Simulation summary

r²SCAN gives the (100) face of La2Pd2Sn (P4/mbm) (film thickness 15.6 Å) a surface energy σ of 1.18 J m-2.
r²SCAN predicts that a Li substitutional on Zn in LaSiZn (P-6m2) (substituted fraction x = 1/8) has a lattice constant a of 4.232 angstrom, a lattice parameter c of 4.389 angstrom, a ⟨d_NN⟩ (dopant site, 3-fold coordination) of 2.463 angstrom and a volume change per atom of 0.282 %.
HSE06 gives the (10-10) face of Au5Cu (P-62m) (film thickness 12.7 Å) a calculated band gap of 0.00 eV.
r2SCAN+D3(BJ) predicts that Cd substituting for Ta (site 2 of 2) in 4Hb-TaS2 (P63/mmc) (1 in 12) has a DOS near E_F (about ±0.4 eV) of 0.452 states/eV per atom.